DFT results

## rhombohedral ScCd₃MnO₆ [R-3c]
PBE+U results
lattice constant a: 9.328 Å
unit-cell edge length c: 10.97 Å

## Ti7NiSi8 [Pm], +2.4% biaxial strain in the (001) plane
r²SCAN results
lattice constant a: 6.527 Å
length of lattice vector b: 3.721 Å
unit-cell edge length c: 9.757 Å
ρ: 4.335 g/cc
average nearest-neighbour interatomic distance: 2.477 Å
shortest Ti–neighbor distance in the first coordination shell: 2.473 Å

## cubic InCoO₃ [Pm-3m]
GGA-PBEsol results
lattice constant a: 3.701 Å
ρ: 7.266 g/cc
average nearest-neighbour interatomic distance: 2.004 Å

## monoclinic ordered Ba₀.₅Sr₀.₅TiO₃ [Pm]
GGA-PBEsol results
lattice constant a: 3.951 Å
length of lattice vector b: 7.861 Å
unit-cell edge length c: 3.961 Å
ρ: 5.624 g/cc
average nearest-neighbour interatomic distance: 2.073 Å
conventional unit-cell parameter β: 90.10 degrees

## orthorhombic ordered LiTa₀.₅Nb₀.₅O₃ [Amm2], at p = 5 GPa
GGA-PBEsol results
lattice constant a: 5.613 Å
length of lattice vector b: 6.422 Å
unit-cell edge length c: 7.248 Å
ρ: 4.877 g/cc
average nearest-neighbour interatomic distance: 1.871 Å
shortest Nb–neighbor distance in the first coordination shell: 1.765 Å

## trigonal ordered Sn₀.₂₅Ge₀.₆₂₅Si₀.₁₂₅ [P3m1]
r²SCAN results
lattice constant a: 4.134 Å
unit-cell edge length c: 13.71 Å
ρ: 5.145 g/cc
average nearest-neighbour interatomic distance: 2.507 Å
shortest Si–neighbor distance in the first coordination shell: 2.498 Å
longest Si–neighbour distance in the first coordination sphere: 2.612 Å

## NbWSi4 [C2/m], -1.5% uniaxial strain along [010]
GGA-PBE results
lattice constant a: 8.692 Å
length of lattice vector b: 3.206 Å
unit-cell edge length c: 6.561 Å
ρ: 7.627 g/cc
average nearest-neighbour interatomic distance: 2.643 Å
shortest W–neighbor distance in the first coordination shell: 2.640 Å

## Cu2ZnSnS4 [I-4], +1.6% biaxial strain in the (001) plane
GGA-PBEsol results
lattice constant a: 5.468 Å
unit-cell edge length c: 10.55 Å
ρ: 4.628 g/cc
average nearest-neighbour interatomic distance: 2.316 Å
shortest Cu–neighbor distance in the first coordination shell: 2.290 Å
longest Cu–neighbour distance in the first coordination sphere: 2.292 Å
measured: unstrained Cu2ZnSnS4 (kesterite, I-4): a = 5.434, c = 10.856 Å (single crystal, single-crystal XRD), density 4.56 g/cm³

## delta-WN [P-6m2], +2% equibiaxial strain in (0001)
GGA-PBE results
lattice constant a: 2.925 Å
unit-cell edge length c: 2.870 Å
ρ: 15.46 g/cc
average nearest-neighbour interatomic distance: 2.216 Å
shortest W–neighbor distance in the first coordination shell: 2.216 Å
longest W–neighbour distance in the first coordination sphere: 2.216 Å
measured: unstrained WN (delta, hexagonal, P-6m2): a = 2.893, c = 2.826 Å; unstrained WN (hexagonal, P-6m2): density 15940 kg/m³

## monoclinic Nb₃TiO₈ [P2/m], -0.75% strain applied along the [001] axis
GGA-PBEsol results
lattice constant a: 4.845 Å
length of lattice vector b: 2.923 Å
unit-cell edge length c: 9.562 Å
ρ: 5.574 g/cc
average nearest-neighbour interatomic distance: 1.990 Å
shortest Nb–neighbor distance in the first coordination shell: 2.005 Å

## orthorhombic Fe₄PtNi₃ [Cmmm], -1% strain applied along the [010] axis
GGA-PBE results
lattice constant a: 5.149 Å
length of lattice vector b: 7.234 Å
unit-cell edge length c: 5.158 Å
ρ: 10.28 g/cc
average nearest-neighbour interatomic distance: 2.524 Å
shortest Pt–neighbor distance in the first coordination shell: 2.575 Å

## orthorhombic CrVSe₄ [Cmmm], at p = 5 GPa
DFT-LDA results
lattice constant a: 8.090 Å
length of lattice vector b: 8.131 Å
unit-cell edge length c: 3.279 Å
ρ: 6.448 g/cc
average nearest-neighbour interatomic distance: 2.345 Å
average nearest-neighbor distance at the 6-coordinate Cr site: 2.339 Å

## hexagonal PbSi₂C₃ [P6₃mc], -3% equibiaxial strain in (11-20)
GGA-PBEsol results
lattice constant a: 3.216 Å
unit-cell edge length c: 15.89 Å
ρ: 6.832 g/cc
average nearest-neighbour interatomic distance: 1.891 Å
shortest Si–neighbor distance in the first coordination shell: 1.806 Å
longest Si–neighbour distance in the first coordination sphere: 1.976 Å

## Gd3OSF5 [Pm]
PBE+U results
lattice constant a: 9.550 Å
length of lattice vector b: 3.754 Å
unit-cell edge length c: 9.612 Å
conventional unit-cell parameter β: 119.4 degrees

## Hf5ZrN6 [P-6m2], -2% biaxial strain in the (0001) plane
r²SCAN results
lattice constant a: 3.079 Å
unit-cell edge length c: 16.43 Å
ρ: 13.14 g/cc
average nearest-neighbour interatomic distance: 2.238 Å
shortest N–neighbor distance in the first coordination shell: 2.229 Å
longest N–neighbour distance in the first coordination sphere: 2.271 Å

## orthorhombic RbCrOF₃ [Pbam]
PBE+U results
lattice constant a: 8.823 Å
length of lattice vector b: 11.61 Å
unit-cell edge length c: 3.943 Å

## SiO2 [Cmcm], +0.5% biaxial strain in the (100) plane
r²SCAN results
lattice constant a: 9.412 Å
length of lattice vector b: 10.40 Å
unit-cell edge length c: 9.039 Å
ρ: 1.805 g/cc
average nearest-neighbour interatomic distance: 1.605 Å
shortest O–neighbor distance in the first coordination shell: 1.599 Å
measured: unstrained SiO2 (hexagonal quartz-like): density 2.65 g/cm³

## Pb2TiSnO6 [I4/m], at 8 GPa
GGA-PBEsol results
lattice constant a: 5.532 Å
unit-cell edge length c: 7.983 Å
ρ: 9.203 g/cc
average nearest-neighbour interatomic distance: 2.075 Å

## monoclinic YScAl₂N₄ [P2/m]
GGA-PBEsol results
lattice constant a: 5.322 Å
length of lattice vector b: 3.117 Å
unit-cell edge length c: 5.398 Å
ρ: 4.802 g/cc
average nearest-neighbour interatomic distance: 2.141 Å
conventional unit-cell parameter β: 109.7 degrees

## orthorhombic ordered Mn₂Ga₀.₅Al₀.₅B₂ [Cmmm], +1% equibiaxial strain in (010)
GGA-PBEsol results
lattice constant a: 2.910 Å
length of lattice vector b: 10.97 Å
unit-cell edge length c: 5.675 Å
ρ: 6.593 g/cc
average nearest-neighbour interatomic distance: 2.002 Å
shortest Mn–neighbor distance in the first coordination shell: 2.134 Å

## LiNbO3 [C2/m], +1.6% uniaxial strain along [100]
GGA-PBEsol results
lattice constant a: 5.099 Å
length of lattice vector b: 9.559 Å
unit-cell edge length c: 5.046 Å
ρ: 4.087 g/cc
average nearest-neighbour interatomic distance: 1.972 Å
shortest Li–neighbor distance in the first coordination shell: 2.033 Å
measured: unstrained LiNbO3 (R3c): density 4.64 g/cm³ (298 K)

## tetragonal HoCo₉Hg₂ [P4/mbm]
GGA-PBE results
lattice constant a: 8.199 Å
unit-cell edge length c: 4.938 Å

## orthorhombic SrInCrO₄ [Pnma]
PBE+U results
lattice constant a: 7.679 Å
length of lattice vector b: 5.858 Å
unit-cell edge length c: 10.12 Å

## cubic Lu₃Co₆Si₂ [Im-3m]
GGA-PBE results
lattice constant a: 8.616 Å